Simulation summary

Q: What does LAK on r²SCAN geometries give for an O atom (bonded to 2 In and 1 Ga; 2.86 Å from the defect) at an O vacancy (charge +2; the missing O was bonded to 3 In; nearest metals In at 2.7 Å, In at 2.7 Å, Ga at 2.8 Å, In at 2.9 Å and In at 3.2 Å) in a-In-Ga-O (cation ratio In:Ga = 1:1) (remark: such values missed their lab check; a learned potential made the glass)?
A: The ¹⁷O quadrupole coupling C_Q (eQV_zz/h) is 4.79 MHz.

Task: estimate the DFT-r2SCAN result for NiSi [Pnma] (MnP-type structure, axes b < a < c, in hydrostatic tension).
Answer: 3B (3 × bulk modulus) 534 GPa

Task: estimate the HISS result for C on O's site next to interstitial H in α-Al2O3 [R-3c] (net spin 1 μB at charge 0 and 0 μB at charge -1) (remark: such values missed their lab check).
Answer: luminescence band width at 0 K for capture of an electron by the defect with charge 0 0.81 eV and luminescence band width at 0 K for capture of a hole by the defect with charge -1 0.73 eV

Task: estimate the DFT-r2SCAN result for a missing Si atom close to the SiO2/Si(111) heterointerface (Si side of interface 1, depth 4.9 Å, site with 4 Si neighbors, E_F = E_VBM of Si, Si reference) (remark: one site in one model; the defect moves or rebonds away from this site; not checked against measurements).
Answer: formation energy (q = -2) 5.18 eV